* W$_{4}$SSe$_{7}$ in Cm, 2D sheet, 2-layer: DFT (LDA) (remark: doubtful) ionisation energy 5.15 eV
* Ru: DFT-PBEsol a-axis lattice constant 2.691 angstrom, cell length c 4.244 angstrom, density 12.61 g/cm³, mean nearest-neighbor separation 2.630 angstrom, minimum nearest-neighbour distance 2.630 angstrom [lab value: a = 2.71 Å (hcp), density = 12.2 g/cm³ (hexagonal close packed)]
* ThAl$_{3}$ in P6$_{3}$/mmc: DFT-r2SCAN mean atomic volume 21.2 Å^3/atom
* ScInAl$_{2}$N$_{4}$ in P2/m, neutral nitrogen monovacancy (V$_{\mathrm{N}}$) (next to 3 Al, 1 In and 2 Sc), 32-atom cell, μ$_{i}$ = μ$_{i}$(pure element): DFT-PBEsol formation energy 3.46 eV
* HfTe2 in P-3m1, Cl substituting for Te, 1 in 18: PET-OMat-S (machine-learned potential) (remark: doubtful: it includes the strain energy of another functional's geometry) substitution energy E$_{sub}$ -1.32 eV
* NbMoTe$_{4}$ in P$\bar{6}$m2, neutral niobium monovacancy (V$_{\mathrm{Nb}}$), 24-atom cell, μ$_{i}$ = μ$_{i}$(pure element): rev-vdW-DF2 formation energy 2.27 eV
* Hf$_{4}$CN$_{3}$ in I4/mmm, neutral carbon interstitial (C$_{\mathrm{i}}$), cell size N$_{atoms}$ = 32: DFT-r2SCAN maximum displacement of a host atom from its unrelaxed position 1.404 angstrom
* FeB-type LaSi in Pnma, (0 1 0) face, 7.9 Å thick: DFT-r2SCAN electron work function 2.78 eV
* ZrSn$_{2}$S$_{5}$Se in P3m1, bismuth-for-selenium substitution (Bi$_{\mathrm{Se}}$), 1-in-4 replacement: r²SCAN+D3(BJ) a-axis lattice constant 3.677 angstrom, cell length c 18.21 angstrom, mean dopant–neighbour distance over the 3 closest atoms 3.022 angstrom, lattice volume change on a per-atom basis 0.985 %
* WMo$_{3}$S$_{4}$Se$_{4}$ in P3m1, arsenic-for-sulfur substitution (As$_{\mathrm{S}}$) (site 2 of 4), x_As = 25%: DFT (LDA) (remark: doubtful) net μ$_{spin}$ per cell 0.008 Bohr magnetons, largest on-site spin moment 0.004 Bohr magnetons
* Sc$_{3}$Al$_{2}$N$_{5}$ in C2/m: MACE-MPA-0 (machine-learned potential) formation energy per atom -1.59 eV atom⁻¹
* Si$_{2}$CGe in P3m1, (11$\bar{2}$0) face, 10.3 Å thick: DFT-PBEsol electron work function 4.41 eV
* Ta$_{2}$O$_{5}$ in Cmmm, (1 0 0) face, 5.8 Å thick: PW91 ionisation energy 6.17 eV
* MnGeO$_{3}$ ilmenite, bismuth-for-germanium substitution (Bi$_{\mathrm{Ge}}$), 1-in-8 replacement: PBEsol+U net μ$_{spin}$ per cell 1 Bohr magnetons, largest on-site spin moment 4.599 Bohr magnetons
* LuScTa2O8 in P2, neutral Ta vacancy (site 1 of 2), 24-atom cell, from the pure elements: MACE-MPA-0 (machine-learned potential) formation energy 17.63 eV
* HfTa$_{2}$W$_{3}$C$_{6}$ in Pm: SCAN (remark: doubtful: it includes the strain energy of another functional's geometry) formation energy per atom -0.23 eV atom⁻¹